Simulation summary

According to SevenNet-0 (machine-learned potential), the (10-10) surface of ZrRu2 (P63/mmc) (4.4 Å film) has a specific surface energy of 2.2 J/m2.
At the GGA-PBEsol level, a 2D sheet of Al5InTe3Se3 (remark: doubtful) shows an EA of 3.9 eV.
According to r²SCAN, Hf3CN2 (C2/m, no. 12) has an electronic density of states near the Fermi level (within about 0.4 eV) of 0.237 states/eV per atom.
According to DFT-LDA, aluminum at the silicon position (Al_Si) in Si4GeC3 (P-43m, no. 215) (site fraction 1/16) (remark: doubtful: it includes the strain energy of another functional's geometry) has a substitution energy E_sub of 0.4 eV.
According to GGA-PBE, a rock-salt YSe(001) slab (slab thickness = 14.2 Å) has a work function φ of 2.9 eV.
According to optB86b-vdW+U, K4MgNi3F12 (Im-3m, no. 229) (remark: not the ground state) has a largest on-site spin moment of 1.859 μ_B.
At the RPBE level, antifluorite Mg2Sn (Fm-3m, no. 225) (remark: doubtful) shows an electronic density of states near the Fermi level (within about 0.2 eV) of 0.075 states/eV per atom.
According to GGA-PBE, a 2D sheet of BiSbS3 has an ionization potential of 5.9 eV.
At the WC level, a CuSn4(110) slab (Ccce, no. 68) (slab thickness = 8.3 Å) shows a specific surface energy of 0.6 J/m2.
At the MACE-MPA-0 (machine-learned potential) level, ZrCoNiSi2 (I-4m2) shows a bulk modulus B0 of 175 GPa.
At the GGA-PBE level, ordered BeZn0.5Cd0.5Se1.5Te0.5 (Pmm2, no. 25) shows a mean atomic volume of 23 Å3/atom.
According to GGA-PBEsol, Sc6YGa3N10 (Amm2) has a ρ_calc of 5.312 g/cm³, a mean NN distance of 2.155 angstrom, a unit-cell edge length a of 4.486 angstrom, a b of 4.488 angstrom, a c-axis lattice parameter of 21.98 angstrom and a mean separation ⟨d⟩ between gallium and its 6 closest neighbors of 2.208 angstrom.